Calculated properties

According to HSE06, an O vacancy with added 2 H near the interface of orthorhombic Hf0.5Zr0.5O2(100) on amorphous SiO2 (depth into orthorhombic Hf₀.₅Zr₀.₅O₂ from interface 1: 0.7 Å) (remark: one site in one model; the passivant doesn't stay bonded at the defect; its depth differs with its charge; not checked against measurements) has a binding energy (positive if bound) relative to 2 free H atoms (Fermi level at the VBM of orthorhombic Hf0.5Zr0.5O2) of 10.47 eV.
According to ωB97M-V//ωB97X-D3(BJ), gaseous B(CF3)2⁻ (triplet, anion of: bis(trifluoromethyl)boron) (remark: a ground state's spin is unsure) has an electronic energy of the singlet state with respect to the triplet state of 0.00 eV.
According to r²SCAN, C at an interstitial site of the Σ5 (310)[001] symmetrical tilt boundary in CsCl-structured RuAl (solute coverage of one atom per 0.84 nm²) (remark: not checked against measurements) has a segregation energy of the most favorable segregation site, with respect to an interstitial site in bulk RuAl (negative for binding) of -0.82 eV.
At the r²SCAN+rVV10 level, the reaction aniline → NHPh* + H* (by N-H scission, opening one of the surface's Si-O bonds) on α-cristobalite SiO₂(101) slab terminated with OCH₃ at 4.9 groups/nm² (in-plane cell area 1.63 nm²) shows a dTS(H–O) of the bond formed in the reaction of 1.38 angstrom, a dTS(N–Si) of the bond formed in the reaction of 1.85 angstrom, a dTS(N–H) of the bond cleaved in the reaction of 1.13 angstrom, a dTS(O–Si) of the bond cleaved in the reaction of 2.35 angstrom and a lower limit on the imaginary-mode wavenumber at the TS of 328 cm-1.